First-principles data

According to r2SCAN+rVV10, InGa3O6 [P-1] has a modulus of rigidity of 70 GPa and a Young's modulus E of 184 GPa.
According to r2SCAN+rVV10, NaBiS2 [R-3m] has a modulus of rigidity of 30 GPa and a Young's modulus E of 73 GPa.
At the r²SCAN level, CrTi15N16 [Im-3m] shows a modulus of rigidity of 201 GPa and a Young's modulus E of 491 GPa.
At the r²SCAN level, Tb2Mo2C3 [C2/m, No. 12] shows a modulus of rigidity of 105 GPa and a Young's modulus E of 259 GPa.
At the r²SCAN level, TaMo3 [Fm-3m, No. 225] shows a modulus of rigidity of 110 GPa and a Young's modulus E of 288 GPa.
At the r²SCAN level, Mn6Co5Ga [Cm, No. 8] shows a modulus of rigidity of 103 GPa and a Young's modulus E of 254 GPa.
At the r2SCAN+rVV10 level, GaZr4Se8 [R-3m, No. 166] shows a modulus of rigidity of 27 GPa and a Young's modulus E of 62 GPa.
According to r²SCAN, TbDy2Pd [Pnma, No. 62] has a modulus of rigidity of 17 GPa and a Young's modulus E of 47 GPa.
At the r²SCAN level, Mg2VN3 [Cc, No. 9] shows a modulus of rigidity of 109 GPa and a Young's modulus E of 261 GPa.
At the r2SCAN+rVV10 level, anti-Th3P4-type Gd4Bi3 shows a modulus of rigidity of 32 GPa and a Young's modulus E of 82 GPa.
At the r²SCAN level, CaC2O4 [Pmna, No. 53] shows a modulus of rigidity of 12 GPa and a Young's modulus E of 34 GPa.
According to r²SCAN, Zr2Mo3Co [P6_3/mmc, No. 194] has a modulus of rigidity of 51 GPa and a Young's modulus E of 141 GPa.
At the r2SCAN+rVV10 level, Cu2ZnSnTe2Se2 [P1, No. 1] shows a modulus of rigidity of 25 GPa and a Young's modulus E of 67 GPa.
According to r²SCAN, Sc2CH2 [P-3m1, No. 164] has a modulus of rigidity of 92 GPa and a Young's modulus E of 220 GPa.
According to r²SCAN, Ta5Ge3 [I4/mcm, No. 140] has a modulus of rigidity of 107 GPa and a Young's modulus E of 275 GPa.
At the r2SCAN+rVV10 level, Hg7Cd8RuTe8S8 [P1] shows a modulus of rigidity of 13 GPa and a Young's modulus E of 36 GPa.
At the r2SCAN+rVV10 level, ordered CdTe0.75Se0.25 [Pmm2, No. 25] shows a modulus of rigidity of 14 GPa and a Young's modulus E of 37 GPa.
According to r²SCAN, α-CaAlF5 [C2/c] has a modulus of rigidity of 40 GPa and a Young's modulus E of 105 GPa.
At the r²SCAN level, perovskite YbVO3 shows a modulus of rigidity of 85 GPa and a Young's modulus E of 223 GPa.
According to r2SCAN+rVV10, tetragonal scheelite BiVO4 [I4_1/a, No. 88] has a modulus of rigidity of 50 GPa and a Young's modulus E of 135 GPa.
At the r²SCAN level, BaCrN2 [Cmce, No. 64] shows a modulus of rigidity of 26 GPa and a Young's modulus E of 71 GPa.
According to r2SCAN+rVV10, alpha-AlAsO4 has a modulus of rigidity of 27 GPa and a Young's modulus E of 65 GPa.
According to r²SCAN, Mn2FeZnN [P4/mmm, No. 123] has a modulus of rigidity of 80 GPa and a Young's modulus E of 202 GPa.
According to r²SCAN, antiperovskite Co3SnC has a modulus of rigidity of 105 GPa and a Young's modulus E of 272 GPa.
At the r2SCAN+rVV10 level, Sc4TeS2 [Cmcm] shows a modulus of rigidity of 36 GPa and a Young's modulus E of 96 GPa.
According to r2SCAN+rVV10, Cd8Zn23CrTe32 [P-42m, No. 111] has a modulus of rigidity of 20 GPa and a Young's modulus E of 52 GPa.
At the r2SCAN+D4 level, TiTaSe [P4/nmm] shows a modulus of rigidity of 45 GPa and a Young's modulus E of 109 GPa.
According to r²SCAN, La2Mn3FeSi4 [P-4m2] has a modulus of rigidity of 73 GPa and a Young's modulus E of 174 GPa.
According to r²SCAN, Sr7Mg16CrO24 [Cm, No. 8] has a modulus of rigidity of 72 GPa and a Young's modulus E of 180 GPa.
At the r2SCAN+rVV10 level, RbCrSe2 [R3m] shows a modulus of rigidity of 31 GPa and a Young's modulus E of 77 GPa.
At the r²SCAN level, MgPd16Si15 [Cm] shows a modulus of rigidity of 60 GPa and a Young's modulus E of 160 GPa.
At the r²SCAN level, LaAg3Au [P2_1/m, No. 11] shows a modulus of rigidity of 17 GPa and a Young's modulus E of 47 GPa.